Calculated properties

DFT-r2SCAN gives a Si dangling bond (backed by two O and one Si) with added S near the interface of SiO2 on Si(001) (model 2) (0.9 Å into the a-SiO2 from interface 1) (remark: one site in one model; one charge is only metastable; a lower structure may be missing; the passivant also bonds to other atoms; includes a wider rearrangement of the stack; its rebonding leaves an atom further out short of a bond; the same calculation in HSE06 missed its lab check) a thermodynamic charge-state transition energy (+1/0) from the top of the silicon valence band of -1.95 eV.

DFT-r2SCAN gives a Si vacancy near the interface of a HfO2/SiO2 stack on Si(001) (7.2 Å inside the Si from Si/SiO2 interface 1 (top (001) face of Si), site with 4 bonds to Si) (remark: one site in one model; the defect moves or rebonds away from this site; the same calculation in HSE06 missed its lab check) a thermodynamic charge-state transition energy (-1/-2) from the top of the silicon valence band of 0.72 eV.

HISS gives a vacant O site near the interface of the Hf0.5Zr0.5O2/SiO2 stack on the (001) face of Si (lower Si(001) face, interface 4 with a-SiO2, site 2.6 Å into the SiO2, bonded to 2 Si) (remark: one site in one model; a metastable level in HSE06; includes a wider rearrangement of the stack; not converged with the cell's size; the same calculation in HSE06 missed its lab check) a thermodynamic charge-state transition energy (+2/+1) from the top of the silicon valence band of 1.25 eV.

TASK gives a Si dangling bond (backed by three Si, a centre of the Pb family) with added O near the interface of Si4O5N2/Si(001) (depth in Si = 0.9 Å, relative to interface 1) (remark: one site in one model; one charge is only metastable; a lower structure may be missing; the passivant also bonds to other atoms; its rebonding leaves an atom further out short of a bond; the same calculation in HSE06 missed its lab check) a thermodynamic charge-state transition energy (+1/0) from the top of the silicon valence band of -0.11 eV.

TASK predicts that N on Si's site with added H near the interface of Si2N2O on Si(001) (3.9 Å into the Si from interface 1) (remark: one site in one model; one charge is only metastable; an unsure charge correction; the same calculation in HSE06 missed its lab check) has a thermodynamic charge-state transition energy (+2/+1) from the top of the silicon valence band of -0.13 eV.

HISS gives a Si vacancy near the interface of Si3N4 on Si(001) (1.2 Å into the Si from interface 1, at a site bonded to 2 N + 2 Si) (remark: one site in one model; one charge is only metastable; the defect moves or rebonds away from this site; includes a wider rearrangement of the stack; its rebonding leaves an atom further out short of a bond; the same calculation in HSE06 missed its lab check) a thermodynamic charge-state transition energy (-1/-2) from the top of the silicon valence band of 1.93 eV.

DFT-r2SCAN predicts that a Si vacancy near the interface of HfO2 on Si(001) (0.3 Å into the Si from interface 2, the lower (001) face of Si against HfO2, at a site bonded to 2 O + 2 Si) (remark: one site in one model; one charge is only metastable; includes a wider rearrangement of the stack; the same calculation in HSE06 missed its lab check) has a thermodynamic charge-state transition energy (+2/0) from the top of the silicon valence band of -0.10 eV and a thermodynamic charge-state transition energy (0/-1) from the top of the silicon valence band of 0.98 eV.

DFT-r2SCAN gives interstitial H near the Si(001)/Al2O3 interface (interface 2, a-Al2O3 on the lower Si(001) face, 0.8 Å into the Al2O3, charge +1: bonded to 1 O, charge -1: bonded to 1 Si) (remark: one site in one model; one charge is only metastable; its depth differs with its charge; the same calculation in HSE06 missed its lab check) a thermodynamic charge-state transition energy (+1/-1) from the top of the silicon valence band of -0.10 eV.